Calculated properties

r²SCAN run on spinel In2CdO4 [Fd-3m] finished: density = 6.93 g/cm³, energy above competing phases = -17 meV/atom, cohesive energy = 4.16 eV/atom [measured: density = 6.92 g/cm³ (spinel, powder)]
r2SCAN+U run on sodium nickel oxide NaNi2O4 [P2/m] (remark: the magnetic order is undecided) finished: largest atomic moment = 0.97 μB, magnetisation = 0.15 T, lead of parallel spins over the best other order = 0.2 meV per magnetic atom
r2SCAN+rVV10 run on Tb2Au2In intermetallic [P4/mbm] finished: share of the equilibrium shape on {001} = 1 %
r²SCAN run on pyrochlore V2Lu2O7, bands: r2scan finished: width W of the frontier d bands = 1.36 eV, strongest hopping in the frontier d bands = 0.188 eV, spread of the frontier d orbitals' levels = 0.31 eV
r²SCAN run on Li6Pt2Cu [R-3m] finished: volume = 13.3 Å³ per atom
r²SCAN run on yttrium silver oxide YAgO2 [R-3m] finished: bulk modulus = 116 GPa
r2SCAN+rVV10, against HSE06's band edges run on AgMg2AlTe4 [I-42m], interstitial Zn finished: defect's donor level, below the conduction-band bottom = 1.45 eV, defect's deepest level, from the nearer band edge = 1.22 eV
the study of adsorption in HSE06 (starting from r2SCAN's structures) run on orthorhombic PdGe(011) slab finished: adsorption energy of H by HSE06 = -0.20 eV, adsorption energy of S by HSE06 = -0.215 eV, adsorption energy of H less that of S by HSE06 = 0.01 eV
the study of adsorption in the RPA (on RPBE's orbitals and structures) run on TaPd4Au4 intermetallic [I4/mmm], (110) face finished: energy of H on one atom less that at its best other site, in the RPA = 0.62 eV
r2SCAN+rVV10 run on tin telluride SnTe5 [P-3m1], (10-10) face (remark: perhaps lowered by a distortion) finished: surface energy = 0.38 J/m²
HSE06 run on Nd3Se2I5 [Pnma] (remark: 4f levels left out) finished: calculated least direct gap = 2.81 eV, calculated band gap with spin-orbit coupling = 2.59 eV
HSE06 with spin-orbit coupling where it matters, at 300 K run on Zn2AlPN4 [I-4] finished: density-of-states mass of the electrons in HSE06 = 0.54 mₑ